First-principles data

m-hafnium dioxide, W substitutional on Hf neighboring an O vacancy, charge -2, spin 1, on the O site with 3 Hf at a mean 2.08 Å, about C1 symmetry, nucleus: Hf with 7 O at 2.05 to 2.26 Å, 3.73 Å from the atom with the most spin
functional: PBEsol on HSE06 geometries
remark: hardly checked against measurements for such a metal; the ground state is unsure; the isotropic part lacks core polarization
¹⁷⁷Hf Fermi contact hyperfine interaction: 6.60 MHz
¹⁷⁷Hf dipolar HFC A_dip (A∥ = A_iso + 2A_dip): 0.36 MHz

ordered Hf0.5Zr0.5O2 in #7, Al substitutional on Zr neighboring a W substitutional on Hf, polar orthorhombic phase, Hf and Zr in alternate (001) planes, charge -1, spin 1, about C1 symmetry, nucleus: Al with 6 O at 1.89 to 2.08 Å, part of the defect, 3.19 Å from the atom with the most spin
functional: DFT-HSE06
remark: the isotropic part lacks core polarization
²⁷Al Fermi contact coupling A_iso: 11.2 MHz
²⁷Al dipolar hyperfine coupling b (A_∥ = a_iso + 2b): 0.75 MHz

low quartz (silicon dioxide), Al substitutional on Si neighboring K at an interstitial site, q = 0
functional: DFT-r2SCAN
remark: such values missed their lab check
O 1s E_B(defective) − E_B(pristine) in the initial-state picture for an atom 1.5 Å from the defect centre: -1.03 eV
O 1s E_B(defective) − E_B(pristine) in the initial-state picture for an atom 1.6 Å from the defect centre: -0.97 eV
O 1s E_B(defective) − E_B(pristine) in the initial-state picture for an atom 2.3 Å from the defect centre: -1.23 eV
silicon 2p initial-state core-level shift (CLS) in binding energy with respect to the pristine crystal, for the one atom with the lower value among 2 inequivalent types 2.8 Å from the center of the defect: -0.44 eV
Si 2p BE(defective) − BE(pristine), initial state only, single atom, higher-valued of 2 kinds of site at 2.8 Å from the defect centre: -0.29 eV
oxygen 1s initial-state core-level shift (CLS) in binding energy with respect to the pristine crystal, for the one atom with the lower value among 2 inequivalent types 3.0 Å from the center of the defect: -1.36 eV

Ga adatom on Ni(100)
functional: RPBE
remark: the same calculation in r2SCAN+rVV10 missed its lab check on barriers
hopping barrier along the easiest diffusion direction: 0.416 eV
exchange-mechanism migration barrier of the adatom at the surface: 0.962 eV

β-Si3N4(10-10) with 4.5 NH2 and 4.5 NH per nm², etch step (*N)SiF3 + HF(g) → *NH + SiF4(g) (HF breaking the last Si-N back bond, with a neighbouring group of the surface as the proton's relay; once the site has reacted with 2 HF; the site also has a dative bond to *NH2), 1.32 nm² cell
functional: rev-vdW-DF2//r²SCAN+rVV10
remark: not checked against measurements
adsorption energy ΔE_ads of the unreacted species (more negative = more strongly bound): -0.80 eV
ΔE (separated reactants → separated products): -0.38 eV
energy change on forming the adsorbed products from the separated reactants: -0.73 eV
desorption energy of the gas-phase product: 0.35 eV

vacuum-separated ZrO2 (101) slab containing 6 cation planes and constructed from the tetragonal structure (space group P42/nmc), a × b × c = 3.6 × 3.6 × 5.2 Å for indexing, unterminated, 1 Y_Zr and 1 H_i in a 45 Å² surface cell, dopants in the surface-most cation layer
functional: PBEsol on r²SCAN+rVV10 geometries
remark: not checked against measurements
energy of solution with bixbyite Y2O3 and H2O as reactants and monoclinic ZrO2 as product: -1.696 eV per Y
change in vacuum-level offset upon doping (face nearer the dopants minus far face): -1.24 eV

amorphous In-Ga-Zn oxide (In:Ga:Zn = 1:3:6), O atom (bonded to 1 In, 1 Ga and 2 Zn; to 1 Ga and 3 Zn without the defect; 3.67 Å from the defect) at interstitial H (charge +1; as a hydroxyl; nearest metals Zn at 2.4 Å, Zn at 2.4 Å, Zn at 2.5 Å, Ga at 2.6 Å and Zn at 2.6 Å)
functional: LAK on r²SCAN geometries
remark: such values missed their lab check; a learned potential made the glass
C_Q(¹⁷O): 3.96 MHz

low-density amorphous structure of InGaZnO4 at 5.24 grams per cubic centimetre, O atom (neighbours Zn at 1.84 Å (which has 3 O), Ga at 1.85 Å (4 O), Zn at 1.89 Å (3 O); 2.8 Å from the defect) at an O vacancy (charge +2; the missing O was bonded to 1 In and 3 Zn; nearest metals In at 2.2 Å, Zn at 2.3 Å, Zn at 2.4 Å, Zn at 2.5 Å and Ga at 3.6 Å)
functional: r²SCAN with half a core hole
remark: such values missed their lab check; a learned potential made the glass; includes a lasting rearrangement of the glass
O K-edge absorption onset shift relative to the same atom without the defect: -0.06 eV
shift in the center of gravity of the O K-edge absorption relative to the same atom without the defect: 0.07 eV

monoclinic zirconium oxide, C at an interstitial site, overall spin moment 1 μB when the defect charge is -3, 0 μB when it is -4, metastable arrangement when it is -4
functional: DFT-r2SCAN
remark: one charge is never the lowest (negative U); the same atoms are lower as another defect; the host also self-traps holes; from an extrapolated curve; such barriers missed their lab check, and real ones can be far lower
hole capture barrier E_b (classical, CCD, initial charge state q = -4): 1.53 eV

bare Ge(100), with buckled dimers (p(2×2)), C atom (bonded to H and 2 C, and to Ge of the surface; one of 2 alike) of intact adsorbed benzene, coverage 0.78 per nm²
functional: HSE06 ΔSCF on r²SCAN+rVV10 geometries
BE(C 1s) relative to E_vac of the surface prior to adsorption (single-line experimental calibration): 289.01 eV

CH3OH* dissociation to CH2OH* + H* on O/Ru(0001) with 5.9 O atoms/nm², slab area 1.02 × 10⁻¹⁴ cm² per cell
functional: rev-vdW-DF2
remark: this method missed its lab check on clean surfaces' barriers; the barrier may be too high, as the path starts above the reactants' lowest state
activation energy from the adsorbed reactant: 1.02 eV
reverse activation barrier from the separately adsorbed products: 0.54 eV
ΔE_TS relative to the clean surface (gas-phase reference for both): 0.10 eV

interstitial H near the interface of SiO2 on relaxed Si0.5Ge0.5(001), 1.0 Å from interface 2 on the a-SiO2 side, q = +1: 1 Ge + 1 Si neighbours, q = -1: 1 Si neighbours
functional: HISS
remark: one site in one model; the same calculation in HSE06 missed its lab check
effective correlation energy U for defect charge q = 0: 0.10 eV

a-Al2O3 surface, OH coverage 7.2 nm⁻², etch step *Al + *OH + HF(g) → *Al-F + H2O(g) (HF turning OH into H2O), periodic surface cell, 1.11 nm² in area
functional: r²SCAN+rVV10
remark: not checked against measurements; a better way to the gas may need less; one patch of a glass that a learned potential made; other bonds change too; the surface is metastable, as it has a lower form
E_des of the gaseous product: 0.83 eV

luzonite Ga3AlAs4 in P-43m, interstitial Mn, an ordered alloy, in the growth that favours it most, with chemical potentials relative to the elements of -0.37 eV for Mn
functional: r²SCAN with HSE06 band edges
remark: a lower state may be missing; not checked against measurements
charge-state +2 formation energy (E_F at the VB maximum): 0.37 eV
charge-state +1 formation energy (E_F at the VB maximum): 1.42 eV
charge-state 0 formation energy (E_F at the VB maximum): 2.91 eV
charge-state -1 formation energy (E_F at the VB maximum): 5.01 eV
defect formation enthalpy with the Fermi energy at midgap: 2.04 eV

α-quartz germanium oxide in #152, Al substitutional on Ge neighboring an Y substitutional on Ge, charge -1, spin 1/2, about C1 symmetry, nucleus: Y with 4 O at 2.07 to 2.22 Å, part of the defect, 2.22 Å from the atom with the most spin
functional: r²SCAN on HSE06 geometries
remark: the isotropic part lacks core polarization
⁸⁹Y isotropic hyperfine coupling constant: 7.92 MHz
⁸⁹Y dipolar hyperfine coupling constant T (A∥ = A_iso + 2T): -1.86 MHz

an extra Ni atom in amorphous Ni55W45, relaxed from the largest voids, mean over sites
functional: PBEsol on r²SCAN geometries
remark: not checked against measurements; a learned potential made the glass
formation energy in the Ni-rich limit (bulk Ni reference): 0.11 eV